Computed values

r2SCAN on r2SCAN+rVV10 geometries predicts that Pb_Ba substitutional defect at the 180° DW on (100) in tetragonal BaTiO<sub>3</sub> (epitaxially strained to SrTiO<sub>3</sub> (a and b fixed), charge state q = 0, defect at fractional coordinates (0, 0, 0) of the non-polar parent cell, one defect per 65 Å² of wall, planar wall motion) (remark: not checked against measurements; the defect partly reverses its neighbours) has an energy barrier for the domain wall to step through the defect in the easier direction of 0.282 eV, an E<sub>b</sub> (wall step through the defect, harder direction) of 0.405 eV, an overall migration barrier of the domain wall past the defect in the easier direction of 0.405 eV and an E<sub>a</sub> for domain-wall motion past the defect (overall, hard direction) of 0.405 eV.
LDA on r2SCAN+rVV10 geometries predicts that H impurity replacing O at the 180° DW on (010) in the polar o-phase (Pca2_1) of HfO<sub>2</sub> (no sign change of the tetragonal X<sub>2</sub>⁻ mode, polar layers in register, net charge +1, defect at fractional position (0.25, 0.75, 0.25) of the nonpolar parent, O site with CN = 3, wall area 53 Å² per defect, wall migration by the shift-inside path (O stays in its cation tetrahedron)) (remark: not checked against measurements; uncorrected for its images' field, which can attract the wall; may be far too low, as this method favours a form midway through the step) has an energy barrier for the domain wall to step through the defect in the easier direction of 0.079 eV and an E<sub>b</sub> (wall step through the defect, harder direction) of 0.079 eV.
LDA on r2SCAN+rVV10 geometries gives Mg on the Ga site at the 180° domain boundary on the (11-20) plane in wurtzite GaN (armchair inversion domain boundary, defect charge state -1, one defect per 114 Å² of wall area, wall kept planar as it moves) (remark: not checked against measurements; uncorrected for its images' field, which can attract the wall) an energy barrier for the domain wall to step through the defect in the easier direction of 2.191 eV, an E<sub>b</sub> (wall step through the defect, harder direction) of 2.191 eV, an overall migration barrier of the domain wall past the defect in the easier direction of 2.319 eV and an E<sub>a</sub> for domain-wall motion past the defect (overall, hard direction) of 2.319 eV.
r2SCAN+rVV10 predicts that Fe in place of Hf at the 180° domain wall on (010) in polar orthorhombic (Pca21) Hf0.5Zr0.5O2 (with the tetragonal pattern reversed and the polar layers in register, which is locally Pbca, cations ordered in planes that alternate along c, charge -1, defect at (0, 0, 0) of the non-polar parent's cell, one defect per 53 Å² of wall, wall moving with oxygen crossing the cation plane) (remark: not checked against measurements; uncorrected for its images' field, which can attract the wall) has an energy barrier for the domain wall to step through the defect in the easier direction of 0.762 eV, an E<sub>b</sub> (wall step through the defect, harder direction) of 0.799 eV, an overall migration barrier of the domain wall past the defect in the easier direction of 0.807 eV and an E<sub>a</sub> for domain-wall motion past the defect (overall, hard direction) of 0.810 eV.